Computed values

DFT-r2SCAN run on Si4GeC2Sn (Cm) (remark: doubtful: it includes the strain energy of another functional's geometry) finished: energy relative to the Pm order with 71% unlike pairs = 139.3 meV/atom